DFT results

1. KPb2Br5 [I4/mcm], electron carriers: HSE06 with spin–orbit coupling S (900 K, doping 1e+18 cm⁻³) -662 uV/K, S (900 K, doping 1e+19 cm⁻³) -464 uV/K, S (900 K, doping 1e+20 cm⁻³) -270 uV/K, S (900 K, doping 1e+21 cm⁻³) -107 uV/K